Computed values

crystal  space group  experiment  theory  bulk elastic modulus [GPa]
liebenbergite (Ni₂SiO₄)  -  bulk modulus = 165.3 GPa (olivine, single crystal, 298 K, adiabatic, Hill average of single-crystal constants, Brillouin scattering)  r2SCAN+U  162
CsMgScSe₃  #63  -  r2SCAN  27
YCu₂ScTe₄  #156  -  r2SCAN+rVV10  60
NiGe₂  #64  -  r2SCAN  124
kyanite-type Al2GeO5  P-1  -  r2SCAN  176
BaCuSn2  Cmcm  -  LDA  59
alpha-GaGeTe  -  -  r2SCAN+D4  31
Ba₃NbO₆  #1  -  r2SCAN  83